DFT results

Ag2AsS3 [Imm2], -4.5% biaxial strain in the (100) plane
functional: optB88-vdW
cell volume per atom: 22.1 A^3/atom

ordered Cs0.5K0.5S [Imm2], constrained to the CsRbS2 lattice
functional: DFT-r2SCAN
calculated bandgap: 2.11 eV